DFT results

formula, space group, system, theory, input band gap at the HSE06 level [eV]
α-ZrNI, No. 59, "temperature: 900, bands: hse06, carriers: electrons, doping: 18", r2SCAN's bands fitted to HSE06's (without spin-orbit coupling), 2.16
tetragonal GeO2, -, "temperature: 300, bands: hse06, carriers: electrons, doping: 19", r2SCAN's bands fitted to HSE06's (without spin-orbit coupling), 3.74